initially bare Ru(10-10), after adsorbing 1.1 H per nm², 0.92 nm² cell
functional: r2SCAN+rVV10
remark: from a provisional projection; r2SCAN+rVV10's magnetism here may be an artefact
mean H-Ru ICOHP (added H bonded to 2 Ru): -2.14 eV
mean H-Ru bond order ICOBI (added H bonded to 2 Ru): 0.34